Within r2SCAN, B5C2 (P21/c) is found to have a bulk modulus of 265 GPa.